PBEsol predicts that Zn<sub>2</sub>Au<sub>2</sub>Mg<sub>3</sub> in Cmmm has a heat of formation of -0.34 eV atom⁻¹.
HSE06 gives Te at the B position (site 2 of 3) in hP12-tungsten diboride in P6<sub>3</sub>/mmc (1 in 32) a density of states within about 0.4 eV of the Fermi energy of 0.244 states/eV per atom.
PBEsol gives the (10-10) facet of Cu<sub>4</sub>Pd<sub>7</sub>Ti in P-3m1 (7.4 Å film) a surface energy of 1.74 J m⁻².
rVV10 gives In at the Sn position (site 2 of 2) in Sn<sub>3</sub>Zr<sub>2</sub>S<sub>10</sub> in P-3m1 (1 in 9) a net spin magnetisation per cell of 0.943 Bohr magnetons and a maximum site-projected spin moment of 0.108 Bohr magnetons.
LDA predicts that Mn at the Mg position (next to 5 Au, 3 In and 6 Mg) in InAu<sub>3</sub>Mg<sub>4</sub> in R-3m (25% Mn) has a density of states within about 0.4 eV of the Fermi energy of 0.410 states/eV per atom, a spin polarisation in the vicinity of the Fermi level of -21.80 %, a net spin magnetisation per cell of 3.606 Bohr magnetons and a maximum site-projected spin moment of 3.516 Bohr magnetons.
PBEsol predicts that the (110) facet of SnPd<sub>2</sub>Tb in Fm-3m (4.7 Å film) has a surface energy of 0.98 J m⁻².
WC gives Ga on the Cd site (next to 1 S, 2 Se and 1 Te) in triclinic Cd5SSeTe3 in P1 (1-in-15 replacement) (remark: doubtful: it includes the strain energy of another functional's geometry) a substitution energy of 0.74 eV.
HSE06 predicts that O substituting for C in Ti3TaC in C2/m (1 in 6) has a substitution energy of -3.56 eV.
r2SCAN+SOC predicts that Ge substituting for Ga in Au3Ag3Ga in P63/m (1 in 4) has a density of states within about 0.4 eV of the Fermi energy of 0.284 states/eV per atom.
HSE06 gives Si at the Ga position in SnGa<sub>2</sub>La<sub>2</sub> in P4/mbm (1 in 12) a density of states within about 0.4 eV of the Fermi energy of 0.411 states/eV per atom.
r2SCAN gives a sheet of SnW<sub>2</sub>TaS<sub>8</sub> a work function φ of 5.96 eV.
PET-MAD-S 1.6+D3(BJ) (machine-learned potential) predicts that Br substituting for Se (site 1 of 4) in Zn3In2Se6 in R3 (1 in 18) has a substitution energy of 0.08 eV.